{"compound": "Si(100)-(2×1) in the aligned arrangement of OH and H, one of each per dimer, the OH all on the same side of the row", "system": "recoil ejection of Si from the surface, Si launched straight out along the surface normal, 4×Si-Si bonds, 3.26 Å under the highest atom, A = 1.18 nm², T = 0 K", "method": "r²SCAN", "remark": "this method missed its lab check on differences between elements' cohesive energies", "energy required to fully detach neutral Si without re-optimisation of any atomic positions [eV]": 9.02}
{"compound": "bare monoclinic HfO2(-111)", "system": "recoil ejection of Hf from the surface, kick 50° from the outward normal at a random open azimuth to the Hf atom, which has 6 Hf-O bonds to the surface and lies 0.91 Å below the highest atom, 1.31 nm² cell at 0 K", "method": "r²SCAN", "remark": "not checked against measurements", "energy required to fully detach neutral Hf without re-optimisation of any atomic positions [eV]": 24.62}